First-principles data

crystal; symmetry; theory; ΔEf [eV atom⁻¹]
InN5Zr3; C2/m, #12; DFT-r2SCAN; -1.35
Mn3O8Ti2Zn; Imm2, #44; r²SCAN+U; -2.51
SbTaTe6V; P3, #143; r²SCAN+rVV10; -0.32
MnN2Sr; I-42d, #122; DFT-r2SCAN; -0.70
IrNi2O5; P-1, #2; r²SCAN+U; -1.00
Co2PtW; I-4m2, #119; DFT-r2SCAN; -0.05
Zn3CoTe5; P21; r²SCAN+rVV10; -0.36
Cu2HfO4; Imma, #74; DFT-r2SCAN; -1.86